Calculations on the initial uptake of Ge2H6 with no inhibitor on bare Si(100), with buckled dimers (p(2×2)) versus dried amorphous SiO2, with strained, exposed Si and 1.4 free OH per nm² (10 Pa precursor partial pressure) with transition-state theory on rev-vdW-DF2//r2SCAN+rVV10 (no better than guessing on published processes) (remark: this method missed its lab check on sticking probabilities; first steps on ideal surfaces, not a film's selectivity; one patch of a glass that a learned potential made; the limits are for a further step that takes 1 s or no time; the slab has a lower form; this approach missed its lab check on selectivity) yield a lower bound on log10 of the ratio of the uptake rate on bare Si to that on dried SiO$_2$ at 400 °C of 6.4, a lower bound on log10 of the ratio of the uptake rate on bare Si to that on dried SiO$_2$ at 500 °C of 5.1, a lower bound on log10 of the ratio of the uptake rate on bare Si to that on dried SiO$_2$ at 600 °C of 3.4, an upper bound on the difference in log10 uptake rate at 400 °C (bare Si minus dried SiO$_2$) of 9.2, an upper bound on the difference in log10 uptake rate at 500 °C (bare Si minus dried SiO$_2$) of 8.5 and an upper bound on the difference in log10 uptake rate at 600 °C (bare Si minus dried SiO$_2$) of 10.0.